First-principles data

compound, symmetry, system, functional, remark, result
Al2S2Se, I41md, fixed Ga2S2Se cell, HSE06, -, theoretical bandgap 3.86 eV
AlMo5, Cmmm, -, optPBE-vdW, -, volume per atom 15.8 A^3/atom
TiNb2N3, Cm, -, PBEsol, -, v_L (polycrystal) 8.883 km/s; shear sound speed (polycrystalline) 5.232 km/s; θ_D from the mean sound velocity 794.1 K
CuAuMg4, I422, -, HSE06, -, "near-Fermi-level density of states (DOS, window half-width ≈ 0.2 eV) 0.320 states/eV per atom"
ordered PbS0.5Se0.25Te0.25, Cm, -, LDA, doubtful: the gap is so narrow that the bands may be inverted, m_e* 0.11 m_e
ordered In0.2Al0.8P, Imm2, +6.75% shear deformation between [100] and [001], TASK, -, theoretical bandgap 2.04 eV
SnSTe, C2/m, -, SCAN+rVV10, -, "near-Fermi-level density of states (DOS, window half-width ≈ 0.2 eV) 0.174 states/eV per atom"
MgAl2O4 spinel, Fd-3m, -0.8% uniaxial strain along [110], HSE06, -, theoretical bandgap 7.22 eV
InGa7Se6S2, P3m1, +1% uniaxial strain along [11-20], r²SCAN+D3(BJ)-ATM, -, volume per atom 24.7 A^3/atom
InAl3P2Sb2, C2, -, SG4, -, theoretical E_g (direct) 1.121 eV
ZnGeSe2, R3m, -, rev-vdW-DF2, -, volume per atom 23.9 A^3/atom
Mn3Al2Hf, P4/mmm, +1.8% shear deformation between [100] and [001], PBEsol, doubtful: it relaxed to a cell whose proportions differ from the given one's by over 8%, net magnetic moment μ 0.78 μB per atom
α-Ga2O3, R-3c, -, LDA, -, energy difference ΔE with respect to the C2/m phase 0.47 meV/atom
VNbN2, Pmm2, "SL with (m, n) = (3, 3)", PBEsol+DMFT, -, largest persistent d-electron local moment in the paramagnet 0.068 μ_B; highest instantaneous on-site magnetic moment of the d electrons 1.675 μ_B; effective mass enhancement 1.139
IrLiTe2, P-3m1, +6.75% shear deformation between [11-20] and [1-100], HSE06, -, theoretical bandgap 0.28 eV
Ba2GeO4, I4/mmm, -1% uniaxial strain parallel to [001], rigid-ion Morse (force field), -, total energy per atom referenced to zero strain 0.693 meV/atom; tension-positive uniaxial stress -1.530 GPa